Simulation summary

| Formula | System | Theory | Remark | ¹⁷O quadrupolar coupling constant C_Q [MHz] |
|---|---|---|---|---|
| low-density amorphous InGaZnO4 (5.24 g/cm³) | O atom (bonded to 2 Ga and 1 Zn at 1.83 to 1.95 Å), defect-free quenched configuration #3 | LAK on r2SCAN geometries | such values missed their lab check; a learned potential made the glass | 3.51 |